Computed values

adsorbate-free W(110), surface W atom (bonded to 10 W, and to C and F of the adsorbate; 0.2 Å above the adsorbate-free surface's top heavy atom; one of 2 alike) beside reacted hexafluorobutadiene (split into 3 × F (on W) and C4F3 (on W)), coverage 0.88 × 10¹⁴ cm⁻² by r²SCAN ΔSCF on r²SCAN+rVV10 geometries (remark: its lab check passed, but had no case like this; other products may be lower) => core-level W 4f7/2 binding energy (from the Fermi level, calibrated to one measured line) 31.49 eV, core-level W 4f7/2 binding-energy shift (relative to the substrate's own line) 0.10 eV, initial-state part of the W 4f7/2 shift (relative to the substrate's own line) 0.27 eV, final-state (screening) part of the W 4f7/2 shift (relative to the substrate's own line) -0.17 eV